DFT results

Li2ZnSiTe4 (space group I-42m) was studied in BLYP+D3(BJ)-ATM (remark: without LO-TO splitting), where its highest zone-center phonon equals 396 cm⁻¹.